Simulation summary

HSE06 ΔSCF on r2SCAN+rVV10 geometries run on a-HfO₂ (6.7 F/nm²), C atom (bonded to 2 O and C) of intact adsorbed acetic acid, coverage 0.84 per nm² (remark: its lab check passed, but had no case like this; one small patch, and a learned potential made the glass; the surface is metastable, as it has a lower form; at best metastable, as a reacted form is lower; a bond of the surface opens; less sure, as electrons probably drifted into a level that the hole pulls down) finished: core-level C 1s binding energy (from the vacuum level of the adsorbate-free surface, calibrated to one measured line) = 295.77 eV
RPBE run on a single S adatom on Ag(100) (remark: the same calculation in r2SCAN+rVV10 missed its lab check on barriers) finished: hopping diffusion barrier in the easiest direction = 0.708 eV
RPBE//r2SCAN+rVV10 run on initially bare monoclinic WO3(001), after replacing 1.8 O per nm² by 2 F each, 1.08 nm² cell finished: shift of the vacuum level from the unmodified surface (against the potential deep in the slab) = 0.65 eV
PBEsol on r2SCAN+rVV10 geometries run on a shorted capacitor of wurtzite AlN (0001) between NiAl(110) electrodes, 8 cation planes thick, CsCl-type NiAl strained to fit the film, abrupt single-domain model, polarized from bottom to top, with one N moved from the film's outermost layer into the electrode at the top interface, one per 42 Å², neutral cell (remark: not checked against measurements; the electrode is strained by up to 6.0%; includes a slide or shear of the stack; includes the electrode's rearranging) finished: energy to move that N into the electrode = 4.03 eV
r2SCAN+rVV10 run on alpha-cristobalite SiO₂ (101) surface carrying 4.9 × 10¹⁴ single silanols/cm², band of the Si-O stretch of OH bonded to Hf and Si (one mode per cell) at the reacting site after the step Hf-O-H* + InMe3 → Hf-O-InMe2* + CH4 (earlier: HfCl4 binds at O-H and loses Cl as HCl, then H2O replaces the grafted group's Cl with OH, releasing HCl (three times)), 1.6 nm² cell (remark: the product may have lower forms) finished: mean length of the stretching bonds = 1.664 Å, Cartesian force constant between the bond's two atoms (along the bond) = 20.2 eV/Å²
r2SCAN run on amorphous InGaO_x (In/Ga = 1/1), O atom (bonded to 2 In and 2 Ga; 2.88 Å from the defect) at an O vacancy (charge +2; the missing O was bonded to 3 Ga; nearest metals Ga at 2.0 Å, Ga at 2.2 Å, Ga at 2.3 Å, Ga at 3.2 Å and In at 3.5 Å) (remark: not checked against measurements; a learned potential made the glass; without the cell's charged background, about 0.2 eV higher per unit of positive charge; with the core hole its sign may differ) finished: initial-state O 1s binding-energy shift (relative to its element's mean in the defect-free film) = 0.49 eV, initial-state O 1s binding-energy shift (relative to the same atom without the defect) = 0.29 eV
ωB97X-D3(BJ) run on gaseous AsMe2(OtBu)⁺, doublet, cation of: (tert-butoxy)dimethylarsine finished: zero-point energy = 5.485 eV
r2SCAN+rVV10 run on NH₂/NH-terminated a-Si₃N₄ (4.3 NH₂ nm⁻², 4.3 NH nm⁻²), etch step (*N)3Si(OH) + H2O(g) + H2O(g) → (*N)2Si(OH)2 + *NH + H2O(g) (H2O breaking the Si-N back bond, with a second H2O as the proton's relay), at the Si that starts bonded to O at 1.65, N at 1.74, N at 1.75 and N at 1.77 Å, whose 1.75 Å bond breaks, 1.16 nm² cell (remark: its edge-sharing tetrahedra may be unusually reactive; one patch of a glass that a learned potential made; one site of one small amorphous model; the surface is metastable, as it has a lower form) finished: length of the new Si-O bond in the product = 1.64 Å, length of the new N-H bond in the product = 1.02 Å
HSE06 on r2SCAN geometries run on amorphous multicomponent oxide with In, Ga and Zn cations in a mole ratio of 2:3:1, O atom (bonded to 1 In and 2 Ga; 3.41 Å from the defect) at an O vacancy (charge 0; the missing O was bonded to 1 In, 2 Ga and 1 Zn; nearest metals In at 1.6 Å, Ga at 1.7 Å, Ga at 2.3 Å, Zn at 2.8 Å and Ga at 3.4 Å) (remark: such values missed their lab check; a learned potential made the glass) finished: quadrupole coupling C_Q of ¹⁷O = 5.05 MHz
r2SCAN run on dititanium nitride (P4₂/mnm), In impurity, rich limits set by the pure elements or spontaneous vacancies, ignoring other compounds (remark: not checked against measurements; a lower, disordered structure isn't counted; this route is in doubt) finished: equilibrium activation energy of diffusion as an interstitial, from its most stable site (Ti-rich) = 3.13 eV, equilibrium activation energy of diffusion as an interstitial, from its most stable site (N-rich) = 5.33 eV
LDA run on perovskite BaTiO3 with 1 Zn for Ti and 2 La for Ba in 8 formula units, lowest arrangement found, stress-free, space group Cm, pseudocubic axes a ≤ b ≤ c (remark: the same calculation in PBEsol on the r2SCAN+rVV10 structure missed its lab check) finished: optical permittivity along a = 6.23, optical permittivity along b = 6.04, optical permittivity along c = 6.04
HSE06 run on oxygen vacancy near the a-HfO₂/a-In₂O₃ interface, 2.0 Å into the amorphous HfO2 from interface 1, at a site bonded to 3 Hf + 1 In (remark: one site in one model) finished: net spin moment (charge state 0) = 0.00 μB, shortest distance across the vacancy, In-Hf (charge state 0) = 2.88 Å
RPBE ΔSCF on r2SCAN+rVV10 geometries run on bare Ir(111), C atom (in C5H4; bonded to H and 2 C, and to Ir of the surface; C-C 1.48 to 1.49 Å, C-surface Ir 2.08 Å; one of 2 alike) of the adsorbed product of the step C5H5* → C5H4* + H* (earlier: Cp is adsorbed alone), coverage 0.98 per nm² (remark: its lab check passed, but had no case like this; the product may have lower forms) finished: core-level C 1s binding energy (from the Fermi level, calibrated to one measured line) = 283.89 eV
r2SCAN run on HZO (Pc), Ta-for-Hf substitution paired with H at an interstitial site (Ta_Hf–Hᵢ), an ordered alloy, in its lowest form at each charge (remark: the supercell may bias an open shell's anisotropy; not checked against measurements) finished: lowest principal value of the elastic dipole (positive if it expands the crystal) (charge -1, Fermi level at the valence band top) = -2.3 eV, middle principal value of the elastic dipole (positive if it expands the crystal) (charge -1, Fermi level at the valence band top) = 0.3 eV, highest principal value of the elastic dipole (positive if it expands the crystal) (charge -1, Fermi level at the valence band top) = 11.0 eV
transition-state theory on rev-vdW-DF2//r2SCAN+rVV10 run on H/Si(100)-(2×1) with one H at each end of every dimer, reaction Si-H* + LaCp3 → Si-La(C5H5)2* + CpH (ligand exchange on a hydrogen-ended surface), 1.18 nm² cell (remark: not checked against measurements; the products lie above the transition state) finished: log10 of the rate constant of crossing the barrier in s⁻¹ (from the adsorbed state, 100 °C) = -2.7, log10 of the rate constant of crossing the barrier in s⁻¹ (from the adsorbed state, 200 °C) = 0.2, log10 of the rate constant of crossing the barrier in s⁻¹ (from the adsorbed state, 300 °C) = 2.1, log10 of the rate constant of crossing the barrier in s⁻¹ (from the adsorbed state, 400 °C) = 3.4
harmonic transition-state theory on RPBE//rev-vdW-DF2 run on the reaction Al(CH3CH(CH2)CH3)2(CH3)* → Al(CH3CH(CH2)CH3)(CH3)* + CH3CH(CH2)CH3* on Al-terminated D023-ZrAl3(110) (remark: no saddle, as the path falls straight to the products) finished: log10 of the forward rate constant in s⁻¹ (200 °C) = 11.6, log10 of the forward rate constant in s⁻¹ (300 °C) = 11.8, log10 of the forward rate constant in s⁻¹ (400 °C) = 12.0, log10 of the backward rate constant in s⁻¹ (300 °C, per site at unit coverages) = 7.7, log10 of the reaction probability per collision from the gas (300 °C) = -8.6